{"compound": "trigonal Ni-Au-Sn compound NiAuSn₂", "space_group": "P-3m1", "method": "BLYP", "heat of formation [eV/atom]": -0.14}